{"formula": "Sb2Se3(100) (Pnma)/AlInN2(100) (Pmc21) [wurtzite (11-20)]", "xc": "r²SCAN+rVV10", "work of separation W_sep [J m-2]": 1.01, "shortest film–substrate distance [Å]": 2.14, "interface dipole (ID) [eV]": 0.16}
{"formula": "SrMg(110) (Pm-3m)/Sn(100) (I41/amd)", "xc": "r²SCAN+rVV10", "work of separation W_sep [J m-2]": 1.51, "shortest film–substrate distance [Å]": 3.00, "ΔΦ (film relative to the substrate) [eV]": -1.16}